YVO4 (I41/amd) / r²SCAN / net magnetic moment μ 0.00 μB/atom
monoclinic barium chromium oxide BaCr<sub>2</sub>O<sub>4</sub> (P2<sub>1</sub>/m, no. 11) / r2SCAN+rVV10 / net magnetic moment μ 0.00 μB/atom
tetragonal nickel gold germanide Ni<sub>47</sub>AuGe<sub>16</sub> (I4/mmm, no. 139) / r²SCAN / net magnetic moment μ 0.00 μB/atom
triclinic (H<sub>3</sub>O)<sub>4</sub>RhHfF<sub>12</sub> (P-1, no. 2) / r2SCAN+rVV10 (remark: the magnetic order is undecided) / net magnetic moment μ 0.03 μB/atom
orthorhombic titanium vanadium carbide TiV<sub>3</sub>C (Pnma, no. 62) / r²SCAN / net magnetic moment μ 0.00 μB/atom
orthorhombic ordered Zr<sub>0.5</sub>Ti<sub>0.5</sub>B (Amm2, no. 38) / r²SCAN (remark: the magnetic order is undecided) / net magnetic moment μ 0.06 μB/atom
orthorhombic calcium aluminum chromium oxide Ca<sub>2</sub>AlCrO<sub>5</sub> (Ima2, no. 46) / r²SCAN / net magnetic moment μ 0.00 μB/atom
Hf3Ru4In (R-3m) / r²SCAN / net magnetic moment μ 0.00 μB/atom
rhombohedral dysprosium rhodium silicide Dy<sub>2</sub>Rh<sub>3</sub>Si (R-3m, no. 166) / r²SCAN (remark: 4f moments left out) / net magnetic moment μ 0.00 μB/atom
triclinic Ca<sub>23</sub>Ge<sub>4</sub>AsO<sub>32</sub> (P1, no. 1) / r²SCAN (remark: the magnetic order is undecided) / net magnetic moment μ 0.02 μB/atom
rhombohedral CdAlSbTe (R3m, no. 160) / r2SCANh / net magnetic moment μ 0.00 μB/atom
tetragonal barium strontium silver oxide Ba<sub>11</sub>Sr<sub>4</sub>AgO<sub>16</sub> (I4/mmm, no. 139) / r2SCAN0 / net magnetic moment μ 0.00 μB/atom
hexagonal Laves phase MgIr<sub>2</sub> / r²SCAN / net magnetic moment μ 0.00 μB/atom
monoclinic silver iron molybdenum oxide AgFeMo<sub>2</sub>O<sub>8</sub> (P2/c, no. 13) / r2SCAN+rVV10 / net magnetic moment μ 0.00 μB/atom
monoclinic yttrium copper scandium telluride YCu<sub>2</sub>ScTe<sub>4</sub> (P2/m, no. 10) / HSE / net magnetic moment μ 0.00 μB/atom
monoclinic sodium mercury germanide NaHgGe (P2<sub>1</sub>/c, no. 14) / DFT-LDA / net magnetic moment μ 0.00 μB/atom
orthorhombic yttrium copper silicide Y<sub>16</sub>CuSi<sub>31</sub> (Fmm2, no. 42) / r²SCAN / net magnetic moment μ 0.00 μB/atom
cubic ordered Zr<sub>0.5</sub>Ti<sub>0.5</sub>W<sub>2</sub> (F-43m, no. 216) / r²SCAN / net magnetic moment μ 0.00 μB/atom
tetragonal intermetallic YPd<sub>5</sub>Ga<sub>2</sub> (I4/mmm, no. 139) / r²SCAN / net magnetic moment μ 0.00 μB/atom
Zn<sub>2</sub>SiO<sub>4</sub> phase III / r2SCAN+rVV10 / net magnetic moment μ 0.00 μB/atom
Hf6N (P-31m) / GGA-PBEsol / net magnetic moment μ 0.00 μB/atom
tetragonal lead tin telluride Pb<sub>3</sub>SnTe<sub>4</sub> (P4/mmm, no. 123) / r²SCAN / net magnetic moment μ 0.00 μB/atom
rock-salt LaTe (Fm-3m) / r²SCAN / net magnetic moment μ 0.00 μB/atom
cubic Cs<sub>16</sub>Ag<sub>8</sub>LaSc<sub>7</sub>Br<sub>48</sub> (Fm-3m, no. 225) / HSEsol / net magnetic moment μ 0.00 μB/atom
GaPrBa<sub>2</sub>S<sub>5</sub> (Ima2) / r²SCAN (remark: 4f moments left out) / net magnetic moment μ 0.00 μB/atom
orthorhombic intermetallic Ca<sub>2</sub>AuGa<sub>5</sub> (Amm2, no. 38) / r²SCAN / net magnetic moment μ 0.00 μB/atom
delafossite AgInO2 (R-3m) / HSE / net magnetic moment μ 0.00 μB/atom
cubic palladium bismuth sulfide Pd<sub>3</sub>Bi<sub>2</sub>S<sub>2</sub> (I2<sub>1</sub>3, no. 199) / r²SCAN / net magnetic moment μ 0.00 μB/atom
orthorhombic Li<sub>2</sub>SiS<sub>3</sub> (Cmc2<sub>1</sub>, no. 36) / r2SCAN+rVV10 / net magnetic moment μ 0.00 μB/atom